DFT results

compound, space group, system, functional, result
Br6 Li2 Pb1 Sn1, Pm, -, RS-DDH, calculated VBM–CBM gap 4.06 eV
Co3 In1 Mg2, Cmmm, fixed Mg2Rh3In cell, BEEF-vdW, magnetization M 0.46 μB/atom
AcTlTe2, R-3m, -, rVV10, calculated VBM–CBM gap 1.26 eV
C1 Si2, I-4m2, -, r²SCAN, incompressibility 156 GPa